* gas-phase reaction In(NMe2)2(OiPr) → In(NMe2)(OiPr) + NMe2: ωB97M-V//PBE0-D3(BJ) (remark: not checked against measurements) bond dissociation enthalpy at 298 K 227.7 kJ/mol, Gibbs energy of reaction at 298 K and 1 bar 172 kJ/mol, Gibbs energy of reaction at 500 K and 1 bar 132 kJ/mol, Gibbs energy of reaction at 700 K and 1 bar 92 kJ/mol